First-principles data

Calculations on F migration by the interstitial mechanism in Ti5Si3 [P63/mcm] (at the highest saddle for diffusion in three dimensions, F next to 2 Si and 3 Ti) with r²SCAN yield a shortest F-Si distance of 1.84 Å, a shortest F-Ti distance of 2.05 Å, a distance of F from the nearest ideal Si site of 1.36 Å and a length of F's hop of 1.51 Å.